Computed values

crystal & space group & functional & result \\
\hline
Y4SnTe3 & I4/mmm & r²SCAN+rVV10 & ρλ figure of merit along the worst transport axis 23.8 ×10⁻¹⁶ Ω m² \\
Ca$_{4}$Cu$_{2}$Al$_{3}$ & C2/m, No. 12 & DFT (r2SCAN) & ρλ figure of merit along the worst transport axis 29.4 ×10⁻¹⁶ Ω m² \\
La$_{2}$NiPd$_{3}$Sb$_{4}$ & P-4m2, No. 115 & DFT (r2SCAN) & ρλ figure of merit along the worst transport axis 36.9 ×10⁻¹⁶ Ω m² \\
MnPt$_{6}$Zn & P4/mmm, No. 123 & DFT (r2SCAN) & ρλ figure of merit along the worst transport axis 8.36 ×10⁻¹⁶ Ω m²; transport spin polarisation 12 % \\
Sc$_{2}$Pt$_{3}$Cu$_{4}$ & C2/m, No. 12 & DFT (r2SCAN) & ρλ figure of merit along the worst transport axis 20.2 ×10⁻¹⁶ Ω m² \\
Ca$_{2}$BiNiO$_{6}$ & P2$_{1}$/m, No. 11 & r²SCAN+U & ρλ figure of merit along the worst transport axis 174 ×10⁻¹⁶ Ω m²; transport spin polarisation 100 % \\
BaCaRhGa & R3m, No. 160 & r²SCAN+rVV10 & ρλ figure of merit along the worst transport axis 30.9 ×10⁻¹⁶ Ω m² \\
Co$_{4}$NiIr$_{4}$ & I4/mmm, No. 139 & DFT (r2SCAN) & ρλ figure of merit along the worst transport axis 15.1 ×10⁻¹⁶ Ω m² \\